Calculated properties

ωB97M-V//r2SCAN+rVV10 gives the etch step (*O)Si(CH3)3 + HF(g) + HF(g) → *OH + HF(g) + SiF(CH3)3(g) (HF breaking the last Si-O back bond, with a second HF as the proton's relay) on α-cristobalite SiO2(101) with 2.4 OSiMe3 and 2.4 OH per nm² (1.63 nm² cell) (remark: not checked against measurements) a ΔEco-ads of the two molecules prior to reaction (negative means binding) of -1.22 eV, a reaction energy at infinite separation of both reactants and products of -0.31 eV, an energy of the adsorbed products relative to the separated reactants, before desorption of -1.12 eV and a co-desorption energy of the two gaseous products of 0.80 eV. ωB97X-D3(BJ) predicts that gaseous iPr-amd⁺ (singlet, rearranged, cation of: the neutral radical of the N,N'-diisopropylacetamidinato ligand) has a shortest C–H distance of 1.093 Å, a shortest C-C distance of 1.479 Å and a shortest C–N distance of 1.246 Å. r2SCAN predicts that a substitutional nitrogen impurity (N_O) in an amorphous oxide of In and Zn in the atomic ratio 1:2 (at an O site originally bonded to Zn at 1.88 Å, Zn at 1.92 Å, Zn at 1.94 Å, Zn at 2.12 Å, Fermi level at the conduction band minimum, against ½N2 and ½O2) (remark: a learned potential made the glass; not checked against measurements, and a related check on crystals missed; one site in one model; in a larger cell the conduction band may take its electrons) has a formation energy in charge state -1 of 4.54 eV. LDA on PBEsol geometries predicts that randomly placed Zr vacancies in ZrN [Fm-3m] (12.0 per 100 lattice sites, or 24% of the Zr sites) has a Fermi-level DOS per atom of 0.085 states/(eV atom). transition-state theory on rev-vdW-DF2//r2SCAN+rVV10 predicts that the reaction MoCl5 → MoCl4* + Cl* at a full inhibitor layer of butylamine (bound by BuNH2 → C4H10N* + ½ H2; 6.1 per nm²), less one molecule per cell, on clean W(110) surface (1.48 nm² cell, gas at 10 Pa) (remark: not checked against measurements; from a constrained structure, not a true saddle; other bonds change too; the adsorbed precursor is ionized, so this holds only at about one per cell; the inhibitors move aside, over an unknown barrier; the top may be a constrained point on the way into the layer; with estimated vibrations) has a log10 of the net rate per site in s⁻¹ at 250 °C, ignoring competing reactions of 0.2, a log10 of the net rate per site in s⁻¹ at 400 °C, ignoring competing reactions of 0.3 and a log10 of the net rate per site in s⁻¹ at 550 °C, ignoring competing reactions of 0.1. r2SCAN predicts that an As dangling bond (backed by two Ga and one As) with added H near the interface of Al2O3 on As-terminated GaAs(001) (1.2 Å into the GaAs from interface 2, the lower As-terminated (001) face of GaAs against Al2O3) (remark: one site in one model; a lower structure may be missing; not checked against measurements) has a binding energy of H in the p-type limit (EF at the GaAs VBM, free-atom reference, positive if bound) of 2.26 eV, a H binding energy relative to the gas-phase atom (positive when bound, EF midway between the VBM and CBM of GaAs) of 1.83 eV and an E_bind(H) (isolated-atom reference, exothermic positive, EF = E_CBM of GaAs) of 1.40 eV. ωB97M-V without VV10//ωB97X-D3(BJ) gives gaseous VCl3(OEt) (name: trichloro(ethoxo)vanadium) a dipole moment of 3.44 D. PBE0-D3(BJ)//ωB97X-D3(BJ) predicts that the H⁻ + Mn channel in DEA to gaseous MnH (remark: not checked against measurements; a ground state's spin is unsure) has a thermochemical threshold at 0 K of 1.17 eV. ωB97M-V/SMD//B3LYP-D4 predicts that Si nitride Si-N bond cleavage by NH₂O⁻ (SiF₃-N(SiH₃)₂ cluster, aqueous phase) (3 further explicit waters, etchant at 1 mol/L, associative path) (remark: this method missed its lab check) has a ΔG(TS4) vs. separated reactants (Si-O formation, 25 °C) of -48.3 kJ mol⁻¹, a ΔG of adduct intermediate IM4 with respect to the separate reactants at 25 °C of -65.3 kJ mol⁻¹, a relative Gibbs energy of TS5 (H transfer, 25 °C, separated reactants = 0) of -52.2 kJ mol⁻¹, a Gibbs free energy at 25 °C of adduct intermediate Int5 referenced to the infinitely separated reactants of -71.2 kJ mol⁻¹ and a G(product complex) − G(separated reactants) at 25 °C of -97.0 kJ mol⁻¹. ωB97M-V//ωB97X-D3(BJ) predicts that the gas-phase ion-pair dissociation e⁻ + TiOBr₂ → TiBr₂⁺ + O⁻ + e⁻ (remark: not checked against measurements; unsure, as CCSD(T) disagrees) has a thermochemical threshold at 0 K of 12.86 eV. B3LYP-D4/C-PCM predicts that the first intermediate in the aqueous cleavage of the Ge-O bond of Ge(OH)F2-OGe(OH)3 (a cluster model of GeO2) by HF with H3O⁺ (3 further explicit waters, etchant at 1 mol/L, its parts already together, associative path; at this point: adduct) has a d(Ge–O) for the bond to the leaving group of 1.812 Å. LDA on r2SCAN+rVV10 geometries gives a free-standing (110) slab of polar orthorhombic (Pca21) Hf₀.₅Zr₀.₅O₂ with 7 cation layers (polar axis c, Hf and Zr in alternate planes, bare) (remark: not checked against measurements) a specific surface energy (mean of both faces) of 1.92 J/m2, an energy with respect to the bulk monoclinic (P21/c) phase of 675.0 meV per cation, a parent-crystal ΔE vs. bulk monoclinic (P21/c) of 43.9 meV per cation and an abs. face-to-face vacuum-level offset of 0.14 eV.